Calculated properties

Calculations on the gas-phase reaction PH2(OEt) → PH + EtOH with transition-state theory on ωB97M(2)//PBE0-D3(BJ) (remark: not checked against measurements; the products need a change of spin) yield a log10 of the high-pressure-limit unimolecular rate constant k∞ in s⁻¹ at 200 °C of -16.0, a log10 of the high-pressure-limit unimolecular rate constant k∞ in s⁻¹ at 300 °C of -10.8 and a log10 of the high-pressure-limit unimolecular rate constant k∞ in s⁻¹ at 400 °C of -7.1.